DFT results

The band of the bend of OH bonded to Si (mixed with the Si-O stretch of OH bonded to Si; the 4th highest in wavenumber of 4 such; one mode per cell) at the reacting site after the step O-Ru(C5H5)* + HCOOH → O-Ru(O2CH)* + CpH (earlier: RuCp2 binds at O-H and loses Cp as CpH) on OH-terminated α-cristobalite SiO<sub>2</sub>(101) with 4.9 single Si-OH groups per nm² (1.6 nm² supercell) was studied in PBEsol (remark: such values missed their lab check in r2SCAN+rVV10; the product may have lower forms), where its harmonic frequency ω equals 857 cm-1.